Simulation summary

Hg2Ca3I6 [R-3m] | r²SCAN | mean electron mass: 1.50 m_e
AgK [Fm-3m] | r²SCAN | mean electron mass: 0.30 m_e
HfCuLiS3 [Cmc2_1] | r²SCAN | mean electron mass: 0.65 m_e
Mg4P2Te [R-3m] | r²SCAN | mean electron mass: 0.30 m_e
Zr2PdSe2S2 [Pm] | r²SCAN | mean electron mass: 0.75 m_e
Sn3Se2I2 [R-3m] | r²SCAN | mean electron mass: 0.32 m_e
Li3O2H2I [Pmmn] | r2SCAN+D4 | mean electron mass: 0.49 m_e
BaPbSn2O6 [Imm2] | r²SCAN | mean electron mass: 0.27 m_e
beta-TeI [C2/m] | r2SCAN+rVV10 | mean electron mass: 0.36 m_e
ZnMgGe2O6 [R3] | r²SCAN | mean electron mass: 0.31 m_e
GaSeBr [P3m1] | r²SCAN | mean electron mass: 0.20 m_e
NbTa2N3S3 [Pmmn] | r²SCAN | mean electron mass: 0.59 m_e
RbPb4CuTe5 [I-4] | r²SCAN | mean electron mass: 0.34 m_e
CdMg5Te2O12 [P1] | r²SCAN | mean electron mass: 0.39 m_e
boron nitride [R3m] | r²SCAN | mean electron mass: 0.59 m_e
BaNbO2N [Pma2] | r²SCAN | mean electron mass: 0.26 m_e
CdSb2S4 [C2/m] | r2SCAN+D4 | mean electron mass: 0.45 m_e
ZnGeSbP [P222_1] | r2SCAN+rVV10 | mean electron mass: 0.28 m_e
ScCuTl2Br6 [Fm-3m] | r²SCAN | mean electron mass: 2.83 m_e
BaTl2Se2 [P-3m1] | r2SCAN+rVV10 | mean electron mass: 0.67 m_e
YKS2 [R-3m] | GGA-PBE | mean electron mass: 0.62 m_e
LaKSiSe4 [P2_1] | r2SCAN+rVV10 | mean electron mass: 1.30 m_e
CaHfS3 [Pnma] | r2SCAN+rVV10 | mean electron mass: 0.52 m_e
LiMnIO6 [R3] | r2SCAN+U | mean electron mass: 2.83 m_e